Calculated properties

At the rev-vdW-DF2 level, the decomposition of surface-bound CH3C(CH)OH to surface-bound CH3C(C)OH and hydrogen adatom on Rh(111) (remark: not checked against measurements) shows a reaction energy relative to isolated adsorbed species, without coadsorbate interactions of -0.52 eV. At the r2SCAN level, an O atom (bonded to 2 In and 1 Zn; 3.08 Å from the defect) at an O vacancy holding one H (charge -1; as H on metal; the missing O was bonded to 1 In and 3 Zn; nearest metals Zn at 1.5 Å, Zn at 1.7 Å, Zn at 1.8 Å, Zn at 2.6 Å and Zn at 2.9 Å) in amorphous In-Zn-O with In:Zn = 1:3 (remark: such values missed their lab check; a learned potential made the glass; metals trap two of the electrons, and in HSE06 such forms are almost never as stable as charge +1) shows a ¹⁷O NMR quadrupolar coupling parameter C_Q of 4.89 MHz and an electric field gradient asymmetry parameter of 0.29. According to r2SCAN, an O vacancy with 2 Al in place of Zr and Hf beside it near the interface of orthorhombic Hf0.5Zr0.5O2(100) on amorphous SiO2 (0.7 Å into the orthorhombic Hf0.5Zr0.5O2 from interface 1) (remark: one site in one model; a metastable level in HSE06; includes a wider rearrangement of the stack; the same calculation in HSE06 missed its lab check) has a defect charge transition energy (-1/-2) above the valence band edge of orthorhombic Hf0.5Zr0.5O2 of 4.17 eV. According to HSE06 on r2SCAN geometries, Ni on Si's site at the C core of the basal 90° Shockley partial in SiC (P63mc) (4H polytype, Burgers vector 1/3⟨1-100⟩, line along ⟨11-20⟩, glide plane (0001), core structure: glide set, with the double-period reconstruction, one defect per 12.3 Å of line) (remark: not checked against measurements) has a ground-state charge of the core-segregated defect with EF at the middle of the band gap of -1 e, a lowest-formation-energy charge state in the bulk crystal, EF at midgap of -1 e, a Fermi level above the bulk VBM at which the defect at the core changes between charge states 0 and -1 of 1.17 eV, a Fermi level above the bulk VBM at which the defect at the core changes between charge states -1 and -2 of 2.70 eV, a charge transition level ε(+1/0) in the bulk, relative to the VBM of 0.40 eV and a charge transition level ε(0/-1) in the bulk, relative to the VBM of 0.82 eV. According to B2GP-PLYP-D3(BJ)//ωB97X-D3(BJ), the gas-phase dissociative electron attachment e⁻ + YCl2(NHMe) → YCl(NHMe)⁻ + Cl (remark: not checked against measurements) has a thermochemical reaction threshold ΔE(0 K) of 4.28 eV. According to r2SCAN+rVV10//rev-vdW-DF2, Si(CH3)2(OC(CH3)(CHC(CH3)(O))) on a (0001)-oriented cobalt surface (remark: the same calculation in rev-vdW-DF2 missed its lab check; its magnetic state may differ from rev-vdW-DF2's) has a reaction energy of formation from gaseous CH4, H2O, SiH4 and H2 of 3.77 eV. According to HSE06+rVV10 on r2SCAN+rVV10 geometries, single Ta atom on freestanding monolayer 1H-MoS2 with an O_S substitutional defect in the upper face (relaxed adsorption geometry, approach from above, periodic sheet of 81 atoms) has a HOMO level, with the atom-side vacuum level as zero of -4.91 eV and an E_LUMO − E_vac (atom side) of -4.16 eV. At the scalar-relativistic PBE0 level, the isolated neutral K–Cr diatomic system (lowest-lying state found, central collision (b = 0), energy in the centre-of-mass frame) (remark: not checked against measurements) shows a distance of closest approach at 1 eV of 2.183 Å, a distance of closest approach at 3 eV of 1.876 Å, a distance of closest approach at 10 eV of 1.530 Å, a distance of closest approach at 30 eV of 1.237 Å, a distance of closest approach at 100 eV of 0.932 Å and a distance of closest approach at 300 eV of 0.703 Å.